Calculated properties

Zn2Sc2Zr (I4/mmm) by DFT-HSE06 => softest optical mode frequency at q = 0 (negative if unstable) 101.6 cm^-1
C15 NbCr2 (Fd-3m), +0.5% biaxial strain in the (001) plane by DFT-HSE06 => softest optical mode frequency at q = 0 (negative if unstable) 197.1 cm^-1
ZnCaLiF₆ (P312), cell parameters taken from LiSrZnF₆ by DFT-r2SCAN => softest optical mode frequency at q = 0 (negative if unstable) 121.2 cm^-1
NbLaS₄ (P2/c) by DFT-HSE06 => softest optical mode frequency at q = 0 (negative if unstable) 67.92 cm^-1
BiMgCu (C2/m) by DFT-r2SCAN => softest optical mode frequency at q = 0 (negative if unstable) 43.05 cm^-1
Cd₄Se₃Te (P3m1) by DFT-r2SCAN => softest optical mode frequency at q = 0 (negative if unstable) 24.72 cm^-1, isotropic average of the lattice thermal conductivity tensor at 300 K 4.611 W m⁻¹ K⁻¹, basal-plane (⊥ c) lattice thermal conductivity at T = 300 K 4.784 W m⁻¹ K⁻¹, c-axis phonon thermal conductivity κph at T = 300 K 4.265 W m⁻¹ K⁻¹, direction-averaged lattice contribution to the thermal conductivity at 300 K with every element isotopically pure 4.684 W m⁻¹ K⁻¹
BSi₂As (I4̄2d), biaxially strained by +1.5% in the (001) plane, cell otherwise fixed by DFT-PBEsol => softest optical mode frequency at q = 0 (negative if unstable) 144.6 cm^-1
CoIr3Sb4Te4 (R3), -2.4% biaxial strain in the (0001) plane by DFT-HSE06 => softest optical mode frequency at q = 0 (negative if unstable) 94.92 cm^-1
Zn₂Cd₃Se₂Te₃ (Imm2), +1% biaxial strain parallel to (010) by DFT-r2SCAN => softest optical mode frequency at q = 0 (negative if unstable) 29.34 cm^-1
Cd2Si2AsP3 (C2), on the lattice of Cd2Ge2AsP3 by DFT-PBEsol => softest optical mode frequency at q = 0 (negative if unstable) 63.10 cm^-1
Zn₄Au₄Y₂CaSr (C2/m) by MACE-MPA-0 (machine-learned potential) => softest optical mode frequency at q = 0 (negative if unstable) 40.89 cm^-1
Mg6SnS8 (Fm-3m) by PET-MAD-S 1.6 (machine-learned potential) => softest optical mode frequency at q = 0 (negative if unstable) 111.2 cm^-1
Tl₄CdP₄S (R3m), P = 1.5 GPa by BEEF-vdW => softest optical mode frequency at q = 0 (negative if unstable) 22.87 cm^-1
Pt₂SrBaGe₆ (Amm2), uniaxial strain ε = -1.5% along [001] by DFT-PBEsol => softest optical mode frequency at q = 0 (negative if unstable) 82.62 cm^-1
Hg₃ZnS₂Te₂ (R3m) by vdW-DF2 => softest optical mode frequency at q = 0 (negative if unstable) 16.02 cm^-1
LiNaK₂SSe (Pmm2) by vdW-DF-C09 => softest optical mode frequency at q = 0 (negative if unstable) 84.30 cm^-1
Sn2Si2Ge (R3m), -2.4% uniaxial strain along [0001] by PET-OMat-S (machine-learned potential) => softest optical mode frequency at q = 0 (negative if unstable) 35.08 cm^-1
Mg₅S₄Te (I4̄m2) by PBE0-1/3 => softest optical mode frequency at q = 0 (negative if unstable) 54.05 cm^-1
ZnIn4P4Se (R3m) by DFT-r2SCAN => softest optical mode frequency at q = 0 (negative if unstable) 37.45 cm^-1
Zn₅Au (P6̄2m), -1% biaxial strain parallel to (0001) by DFT-HSE06 => softest optical mode frequency at q = 0 (negative if unstable) 83.70 cm^-1
Be₂SbN₃ (Cmc2₁), P = 10 GPa by r2SCAN+D3(BJ) => softest optical mode frequency at q = 0 (negative if unstable) 145.0 cm^-1, average high-frequency dielectric constant 5.667, direction-averaged n(0) 2.381
rhombohedral KNbO3 (R3m), +1% biaxial strain in the (11-20) plane by DFT-PBEsol => softest optical mode frequency at q = 0 (negative if unstable) 166.5 cm^-1, average high-frequency dielectric constant 5.394, direction-averaged n(0) 2.322 [measured: unstrained KNbO3 (Amm2): electronic permittivity = 4.69, refractive index = 2.3]
NbTaGe (Fmmm), uniaxial strain ε = -2% along [001] by DFT-PBEsol => softest optical mode frequency at q = 0 (negative if unstable) 77.37 cm^-1
PtNa₂S₂ (Immm) by DFT-PBEsol => softest optical mode frequency at q = 0 (negative if unstable) 85.55 cm^-1, average high-frequency dielectric constant 6.636, direction-averaged n(0) 2.576